Simulation summary

Formula & Symmetry & Case & Functional & Remark & DD-RSH-CAM acceptor ionisation energy of the defect, measured from the valence band edge [eV] & Distance of the deepest charge transition level from the closer band edge, calculated with DD-RSH-CAM [eV] \\
\hline
BPSe$_{2}$S$_{2}$ & #81 & $\mathrm{Be_{B}}$ center & a hydrogen-like model (on r2SCAN+rVV10's band mass) & a hydrogen-like estimate & 0.11 & 0.11 \\